NaCuS (P6$_3$/mmc) / LDA / elastic constant C13: 22.33 GPa / elastic constant C33: 52.55 GPa / elastic constant C44: 18.90 GPa / Poisson's ratio (Hill average): 0.279 / longitudinal speed of sound in a polycrystal: 5.003 km/s / transverse speed of sound in a polycrystal: 2.770 km/s
Mg2Cd3SSe4 (R3m) / PBEsol / elastic constant C13: 35.90 GPa / elastic constant C33: 81.32 GPa / elastic constant C44: 13.34 GPa / Poisson's ratio (Hill average): 0.362 / longitudinal speed of sound in a polycrystal: 3.969 km/s / transverse speed of sound in a polycrystal: 1.844 km/s
Ag$_2$CdI$_4$ (silver tetraiodocadmate) (P-42m) / optB88-vdW / elastic constant C13: 17.94 GPa / elastic constant C33: 29.63 GPa / elastic constant C44: 6.45 GPa / Poisson's ratio (Hill average): 0.375 / longitudinal speed of sound in a polycrystal: 2.222 km/s / transverse speed of sound in a polycrystal: 0.994 km/s
Pd2CuGa (P4/mmm) / PBEsol / elastic constant C13: 155.0 GPa / elastic constant C33: 223.9 GPa / elastic constant C44: 95.34 GPa / Poisson's ratio (Hill average): 0.326 / longitudinal speed of sound in a polycrystal: 5.092 km/s / transverse speed of sound in a polycrystal: 2.587 km/s
CdAlPS (R3m) / PBEsol / elastic constant C13: 47.37 GPa / elastic constant C33: 140.0 GPa / elastic constant C44: 26.50 GPa / Poisson's ratio (Hill average): 0.317 / longitudinal speed of sound in a polycrystal: 5.515 km/s / transverse speed of sound in a polycrystal: 2.857 km/s
LaZnAsN (R3m) / PBEsol / elastic constant C13: 58.74 GPa / elastic constant C33: 87.92 GPa / elastic constant C44: 37.57 GPa / Drude plasma energy (mean over directions): 3.360 eV / Drude plasma energy (in the basal plane): 3.592 eV / Drude plasma energy (along c): 2.840 eV
AgScGeS$_4$ (I-4) / PBEsol / elastic constant C13: 32.19 GPa / elastic constant C33: 47.39 GPa / elastic constant C44: 12.23 GPa / Poisson's ratio (Hill average): 0.376 / longitudinal speed of sound in a polycrystal: 3.353 km/s / transverse speed of sound in a polycrystal: 1.493 km/s
VZrS$_3$Te (P3m1) / r2SCAN+D3(BJ) / elastic constant C13: 7.68 GPa / elastic constant C33: 37.19 GPa / elastic constant C44: 4.70 GPa / largest spin moment on one atom: 1.443 μB / Poisson's ratio (Hill average): 0.326
V$_2$ZnPd$_5$ (I4/mmm) / PBEsol / elastic constant C13: 157.8 GPa / elastic constant C33: 259.7 GPa / elastic constant C44: 104.8 GPa / largest spin moment on one atom: 1.896 μB / Poisson's ratio (Hill average): 0.316 / longitudinal speed of sound in a polycrystal: 5.379 km/s
Mg$_6$SeTe$_5$ (R3) / PBEsol / elastic constant C13: 27.11 GPa / elastic constant C33: 57.42 GPa / elastic constant C44: 10.33 GPa / Poisson's ratio (Hill average): 0.360 / longitudinal speed of sound in a polycrystal: 3.771 km/s / transverse speed of sound in a polycrystal: 1.763 km/s
AgRhTe$_2$ (R-3m) / PBEsol / elastic constant C13: 55.68 GPa / elastic constant C33: 185.8 GPa / elastic constant C44: 4.69 GPa / Drude plasma energy (mean over directions): 1.696 eV / Drude plasma energy (in the basal plane): 1.673 eV / Drude plasma energy (along c): 1.741 eV
ZnAlSbTe (R3m) / PBEsol / elastic constant C13: 28.33 GPa / elastic constant C33: 98.26 GPa / elastic constant C44: 23.43 GPa / Poisson's ratio (Hill average): 0.280 / longitudinal speed of sound in a polycrystal: 4.173 km/s / transverse speed of sound in a polycrystal: 2.307 km/s
ScHfIr$_2$ (I4/mmm) / PBEsol / elastic constant C13: 170.3 GPa / elastic constant C33: 292.7 GPa / elastic constant C44: 84.95 GPa / Drude plasma energy (mean over directions): 5.308 eV / Drude plasma energy (in the basal plane): 3.610 eV / Drude plasma energy (along c): 7.647 eV
CdLaAg$_2$ (R-3m) / HSE06 / elastic constant C13: 49.59 GPa / elastic constant C33: 51.85 GPa / elastic constant C44: 18.80 GPa / Poisson's ratio (Hill average): 0.364 / longitudinal speed of sound in a polycrystal: 3.111 km/s / transverse speed of sound in a polycrystal: 1.438 km/s
AuScS$_2$ (R-3m) / PBEsol / elastic constant C13: 65.12 GPa / elastic constant C33: 268.1 GPa / elastic constant C44: 6.17 GPa / Poisson's ratio (Hill average): 0.385
Na4RaP2 (R-3m) / PBEsol / elastic constant C13: 13.45 GPa / elastic constant C33: 51.48 GPa / elastic constant C44: 16.30 GPa / Poisson's ratio (Hill average): 0.239 / longitudinal speed of sound in a polycrystal: 3.975 km/s / transverse speed of sound in a polycrystal: 2.327 km/s
hcp strontium / PBEsol / elastic constant C13: 4.29 GPa / elastic constant C33: 27.24 GPa / elastic constant C44: 6.42 GPa / longitudinal speed of sound in a polycrystal: 2.749 km/s [experimental value: Sr (Fm-3m): longitudinal speed of sound 2780 m/s (293 K)]
NbPt$_2$ (I4/mmm) / PBEsol / elastic constant C13: 177.2 GPa / elastic constant C33: 489.1 GPa / elastic constant C44: 97.63 GPa / Poisson's ratio (Hill average): 0.377
In$_2$Al$_4$P$_5$As (P3m1) / PBEsol / elastic constant C13: 42.26 GPa / elastic constant C33: 148.1 GPa / elastic constant C44: 33.94 GPa / Poisson's ratio (Hill average): 0.283 / Vickers hardness (empirical estimate): 5.893 GPa / longitudinal speed of sound in a polycrystal: 6.068 km/s
ZrVSe$_3$Te (P3m1) / rVV10 / elastic constant C13: 13.71 GPa / elastic constant C33: 43.95 GPa / elastic constant C44: 12.76 GPa / largest spin moment on one atom: 1.274 μB / Poisson's ratio (Hill average): 0.271
SrMg$_2$Cu (R3m) / PBEsol / elastic constant C13: 19.19 GPa / elastic constant C33: 32.11 GPa / elastic constant C44: 15.30 GPa / Drude plasma energy (mean over directions): 5.207 eV / Drude plasma energy (in the basal plane): 5.701 eV / Drude plasma energy (along c): 4.041 eV
CsRhSe$_2$ (R3m) / PBEsol / elastic constant C13: 35.02 GPa / elastic constant C33: 85.41 GPa / elastic constant C44: 27.30 GPa / Poisson's ratio (Hill average): 0.281 / longitudinal speed of sound in a polycrystal: 3.863 km/s / transverse speed of sound in a polycrystal: 2.133 km/s
CsNaS (P-6m2) / vdW-DF3-opt1 / elastic constant C13: 8.49 GPa / elastic constant C33: 32.81 GPa / elastic constant C44: 8.91 GPa / Poisson's ratio (Hill average): 0.285 / longitudinal speed of sound in a polycrystal: 3.312 km/s / transverse speed of sound in a polycrystal: 1.815 km/s
MgHg2ZnS4 (R3m) / PBEsol / elastic constant C13: 44.86 GPa / elastic constant C33: 103.8 GPa / elastic constant C44: 15.95 GPa / Poisson's ratio (Hill average): 0.365 / longitudinal speed of sound in a polycrystal: 3.949 km/s / transverse speed of sound in a polycrystal: 1.819 km/s